DFT (r2SCAN) run on Hf4SiP (P4/mcc) finished: unit-cell parameter a = 6.444 angstrom, length of lattice vector c = 5.219 angstrom